We ran DFT-r2SCAN on the (110) surface of tetragonal Co-Pd-Ni compound Co3PdNi2 (space group P4/mmm) (3.5 Å thick) and found that its surface energy γ is 2.13 J/m2.
When the (100) surface of SrAg2Al2 (space group I4/mmm) (6.5 Å film) is calculated with DFT-r2SCAN, the surface energy γ is 0.91 J/m2.
When the (100) surface of NbMo (space group P4/nmm) (4.5 Å film) is calculated with r2SCAN+SOC, the surface energy γ is 2.65 J/m2.
We ran MACE-MPA-0+D3(BJ) (machine-learned potential) on the (100) surface of orthorhombic mercury zinc oxide Hg2ZnO3 (space group Cmc21) (10.5 Å thick) and found that its surface energy γ is 0.57 J/m2.
When the (11-20) surface of hexagonal C40 TiSi2 (8.6 Å thick) is calculated with DFT-PBEsol, the surface energy γ is 2.05 J/m2.
We ran DFT-r2SCAN on the (100) surface of ZrCoSi3 (space group Cmmm) (7.6 Å film) and found that its surface energy γ is 1.95 J/m2.
We ran DFT-HSE06 on the (100) surface of Fe4ZnGa (space group C2/m) (14.0 Å film) (remark: doubtful: it includes the strain energy of another functional's geometry) and found that its surface energy γ is 2.01 J/m2.
We ran PET-OMat-S (machine-learned potential) on the (11-20) surface of hexagonal V4N2PAs (space group P-6m2) (6.0 Å thick) and found that its surface energy γ is 1.56 J/m2.
When the (010) surface of monoclinic In2Ga3P2Sb3 (space group Cm) (8.5 Å thick) is calculated with r2SCAN+D3(BJ)-ATM, the surface energy γ is 0.63 J/m2.
We ran DFT (LDA) on the (010) surface of orthorhombic Cu2AsSe2S (space group Cmc21) (11.0 Å thick) (remark: doubtful: it includes the strain energy of another functional's geometry) and found that its surface energy γ is 0.31 J/m2.
We ran OFR2 on the (010) surface of monoclinic cobalt silicide CoSi (space group P21/c) (8.7 Å thick) (remark: doubtful: it includes the strain energy of another functional's geometry) and found that its surface energy γ is 2.15 J/m2.
When the (110) surface of tetragonal V-Ir-Zn compound VIr2Zn (space group P4/mmm) (5.9 Å thick) is calculated with r2SCAN+SOC, the surface energy γ is 2.68 J/m2.
When the (001) surface of NiCu2Sn4 (space group C2/m) (15.4 Å film) is calculated with DFT-PBEsol, the surface energy γ is 0.79 J/m2.
We ran r2SCAN+rVV10 on the (110) surface of monoclinic Ca-Rh-Sn compound Ca3RhSn3 (space group C2/m) (8.4 Å thick) (remark: doubtful: it includes the strain energy of another functional's geometry) and found that its surface energy γ is 1.00 J/m2.
When the (100) surface of tetragonal Ir-Rh-In compound Ir3RhIn4 (space group I4/mmm) (9.1 Å thick) is calculated with DFT-r2SCAN, the surface energy γ is 1.17 J/m2.
When the (110) surface of cubic Ta-Nb-W compound TaNbW2 (space group Fm-3m) (11.3 Å thick) is calculated with WC (remark: doubtful: it includes the strain energy of another functional's geometry), the surface energy γ is 3.03 J/m2.
When the (111) surface of antifluorite Mg2Ge (space group Fm-3m) (7.4 Å thick) is calculated with DFT (LDA) (remark: doubtful: it includes the strain energy of another functional's geometry), the surface energy γ is 0.70 J/m2.
When the (10-10) surface of rhombohedral Ca-Rh-Au compound Ca4RhAu3 (space group R-3m) (5.7 Å thick) is calculated with DFT-PBEsol, the surface energy γ is 0.82 J/m2.
We ran WC on the (100) surface of TiAl6 (space group C2/m) (14.2 Å film) (remark: doubtful: it includes the strain energy of another functional's geometry) and found that its surface energy γ is 1.08 J/m2.
We ran optPBE-vdW on the (001) surface of tetragonal Ta-Pd compound TaPd2 (space group I4/mmm) (8.4 Å thick) and found that its surface energy γ is 2.08 J/m2.
When the (001) surface of tetragonal In-Sn compound InSn2 (space group I4/mmm) (14.7 Å thick) is calculated with MACE-MPA-0 (machine-learned potential), the surface energy γ is 0.41 J/m2.
When the (110) surface of α-Fe (5.9 Å thick) is calculated with DFT (LDA), the surface energy γ is 3.27 J/m2. When Fe (Im-3m) is measured, the mean surface energy is 2.1 J/m² (generally measured just below the melting point).
When the (001) surface of NiCu3 (space group Pmmn) (8.6 Å film) is calculated with r2SCAN+rVV10, the surface energy γ is 2.05 J/m2.
We ran DFT-HSE06 on the (110) surface of Cs2Zn2STe2 (space group C2/m) (12.4 Å film) and found that its surface energy γ is 0.16 J/m2.